Task: estimate the HISS result for V_O–Cl complex near the a-HfO2/a-In2O3 interface (in the amorphous HfO2, 0.0 Å away from interface 1) (remark: one site in one model; a lower structure may be missing; not checked against measurements).
Answer: binding energy (positive if bound) relative to a free Cl atom (Fermi level at the VBM of amorphous In2O3) -0.44 eV, binding energy (positive if bound) relative to a free Cl atom (Fermi level at mid-gap of amorphous In2O3) 1.04 eV and binding energy (positive if bound) relative to a free Cl atom (Fermi level at the CBM of amorphous In2O3) 2.52 eV